Simulation summary

r2SCAN+rVV10 run on α-cristobalite SiO2(101) with 4.9 single silanols per nm², band of the symmetric C-H stretch of CH3 bonded to N (6 modes per cell) at the reacting site before the step O-Mo(NMe2)3* → O-MoH(NMe2)2* + MeN=CH2 (earlier: Mo(NMe2)4 binds at O-H and loses NMe2 as HNMe2), 1.6 nm² cell (remark: not checked against measurements) finished: out-of-plane IR intensity per cell = 270 km/mol
PBEsol run on bare (0001) surface of α-Al2O3, band of the antisymmetric deformation of CH3 bonded to Si (the lower in wavenumber of 2 such; 5 modes per cell) at the reacting site after the step SiMe3Cl → SiMe3* + Cl*, in-plane cell area of 1.4 nm² (remark: not checked against measurements; other bonds also changed, which the equation doesn't show; the product may have lower forms) finished: out-of-plane IR intensity per cell = 10 km/mol